First-principles data

When Cr2AuSe4 (space group Fd-3m) is calculated with HSE06 hybrid DFT, the theoretical band gap is 0.00 eV. When Hf9Ta2NbO3 (space group P-3m1) (under uniaxial strain of -1.5% in the [0001] direction) is calculated with r2SCAN meta-GGA, the cell length a is 6.280 Å, the length of lattice vector c is 7.557 Å, the theoretical density is 13.57 g/cm³, the average nearest-neighbor distance ⟨dNN⟩ is 2.386 Å, the shortest O–X distance (X in the first shell) is 2.206 Å and the largest O–ligand distance in the first coordination shell is 2.209 Å. When GaB4AsSb4 (space group Cm) (biaxially strained by -1.2% in the (001) plane) is calculated with r2SCAN meta-GGA, the largest As–ligand distance in the first coordination shell is 2.190 Å and the out-of-plane strain ε⊥ for the (001) orientation is 0.577 %. We ran r2SCAN meta-GGA on Hf2BiN (space group R3m) and found that its N(E) within ~0.2 eV of EF is 0.420 states/eV per atom and its avg. Fermi velocity vF is 5.565 10⁵ m/s. We ran vdW-DF3-opt2 on CuAg2VS3Se (space group Cm) and found that its ΔEf is -0.47 eV/atom. We ran DFT (PBEsol) on La4Ag3Au (space group P4/mmm) (at a pressure of 4 GPa) and found that its N(E) within ~0.2 eV of EF is 1.056 states/eV per atom. We ran rVV10 on Mn2GeCl6 (space group C2/m) (on the lattice of Mn2GeBr6) (remark: doubtful) and found that its electron band mass is 2.80 m_e. We ran GAM on AgGa (space group Pm-3m) and found that its N(E) within ~0.2 eV of EF is 0.373 states/eV per atom and its avg. Fermi velocity vF is 11.71 10⁵ m/s. When NaH6PO6 (space group P2_12_12_1) (at a pressure of 7.5 GPa) is calculated with DFT (PBEsol), the lowest Γ-point phonon frequency excluding acoustic modes (imaginary reported as negative) is 76.29 1/cm, the direction-averaged optical dielectric constant is 2.502 and the zero-frequency electronic refractive index (directional average) is 1.582. Experiment gives NaH6PO6 (orthorhombic, P212121) at ambient pressure a refractive index of 1.4629 (single listed value). We ran WC on NaLi2CrF6 (space group R-3) and found that its magnetization M is 0.30 μ_B/atom. We ran DFT (PBEsol) on Sc6Bi2SbTe3 (space group C2/m) (biaxially strained by -3% in the (001) plane) and found that its cell volume per atom is 24.4 Å3/atom. When AgCo4Ni3 (space group P3m1) is calculated with DFT (PBEsol), the theoretical band gap is 0.00 eV.